First-principles data

- Ta4Nb3C7 (R-3m), Ti substituting for Ta (site 1 of 2), 25% Ti: HSE06 density of electronic states g(E) within roughly 0.4 eV on either side of the Fermi level 0.254 states/eV per atom
- ScTaRuFe (F-43m), W_Ta, substituted fraction x = 1/8: PBEsol density of electronic states g(E) within roughly 0.4 eV on either side of the Fermi level 0.578 states/eV per atom
- Zr7TaC4N4 (Pm), V_C (q = 0) (site 3 of 4), 32-atom supercell: PBEsol density of electronic states g(E) within roughly 0.4 eV on either side of the Fermi level 0.305 states/eV per atom
- A15 Nb3Sn (Pm-3n), Sb substituting for Sn, 1 in 8: PBEsol density of electronic states g(E) within roughly 0.4 eV on either side of the Fermi level 1.120 states/eV per atom